{"compound": "Pb7Se4SnTe4", "space_group": "#6", "system": "(010) biaxial strain, ε_∥ = -2.4%, ε_⊥ = 0", "method": "GFN1-xTB (tight binding)", "energy relative to the unstrained cell [meV/atom]": 21.29, "mean in-plane stress, positive in tension [GPa]": -5.313}